Ca3ErPd4 (space group P4/mmm) was studied in r²SCAN, where its cell volume per atom equals 21.4 A^3/atom.
Within r2SCAN+rVV10, orthorhombic tellurium hexafluoride is found to have a cell volume per atom of 13.7 A^3/atom.
NaCaBi2 (space group P4/mmm) was studied in r²SCAN, where its cell volume per atom equals 29.1 A^3/atom.
Al2S3 (space group R-3m) was studied in HSE06+D3, where its cell volume per atom equals 17.5 A^3/atom.
Within r2SCAN+rVV10, CaPbTe2 (space group R-3m) is found to have a cell volume per atom of 33.4 A^3/atom.
Sc2CBr2 (space group R-3m) was studied in HSE06+D3, where its cell volume per atom equals 19.0 A^3/atom.
Within r2SCAN+rVV10, Sr2AuIn3 (space group Cm) is found to have a cell volume per atom of 27.6 A^3/atom.
SmPdSb2 (space group P4/nmm) was studied in r²SCAN, where its cell volume per atom equals 24.3 A^3/atom.
CaZnTeSe (space group P3m1) was studied in r2SCAN+rVV10, where its cell volume per atom equals 28.1 A^3/atom.
Within r2SCAN+U, Bi5CoFe4O15 (space group P1) is found to have a cell volume per atom of 13.5 A^3/atom.
Gd3InO6 (space group Ia-3) was studied in r2SCAN+rVV10, where its cell volume per atom equals 15.0 A^3/atom.
Li12RhZn6 (space group R-3) was studied in r2SCAN+rVV10, where its cell volume per atom equals 16.1 A^3/atom.
Within HSE, ZnInAsTe (space group Pmm2) is found to have a cell volume per atom of 28.8 A^3/atom.
Within r²SCAN, BaTe2O6 (space group Cmcm) is found to have a cell volume per atom of 14.7 A^3/atom.
TlCuF6 (space group R-3) was studied in r2SCAN+U, where its cell volume per atom equals 12.9 A^3/atom.
Within r²SCAN, Sc5O6 (space group C2/m) is found to have a cell volume per atom of 11.6 A^3/atom.
CuAu2SbTe4 (space group I-42m) was studied in r2SCAN+rVV10, where its cell volume per atom equals 30.1 A^3/atom.
rubidium ozonide (space group P21/c) was studied in HSEsol, where its cell volume per atom equals 17.6 A^3/atom.
Ti3GeO8 (space group Cmmm) was studied in r²SCAN, where its cell volume per atom equals 10.2 A^3/atom.
MoSeS (space group P-3m1) was studied in HSE06+D3, where its cell volume per atom equals 17.9 A^3/atom.
Within r²SCAN, GaGe2Sb (space group R3m) is found to have a cell volume per atom of 25.9 A^3/atom.
CuMgO2 (space group C2/m) was studied in r²SCAN, where its cell volume per atom equals 9.8 A^3/atom.
Within rev-vdW-DF2, Pt2B (space group P63/mmc) is found to have a cell volume per atom of 12.8 A^3/atom.
Within rev-vdW-DF2, Ti2Ge (space group P63/mmc) is found to have a cell volume per atom of 15.5 A^3/atom.
Within r2SCAN+rVV10, C15 SrPt2 is found to have a cell volume per atom of 19.6 A^3/atom.
Mg4Sb2O9 (space group P-3c1) was studied in HSE, where its cell volume per atom equals 10.7 A^3/atom.
GeSb4Se4 (space group P-3m1) was studied in HSE, where its cell volume per atom equals 29.6 A^3/atom.
CuHgS2 (space group I-42d) was studied in HSE, where its cell volume per atom equals 21.3 A^3/atom.
Within PBE0, BaBi2O6 (space group P-31m) is found to have a cell volume per atom of 17.3 A^3/atom.
niobium(III) oxide (space group C2/c) was studied in r2SCANh, where its cell volume per atom equals 11.2 A^3/atom.
CaSnN2 (space group Pna21) was studied in HSE, where its cell volume per atom equals 16.4 A^3/atom.
Within r²SCAN, Sr4In3 (space group R-3) is found to have a cell volume per atom of 35.2 A^3/atom.